* DyCrB4 (Pbam): DFT (r2SCAN) (remark: 4f moments left out) normalized volume derivative of the magnetic moment, (V/M)(dM/dV) 2.11, bulk modulus of elasticity 205 GPa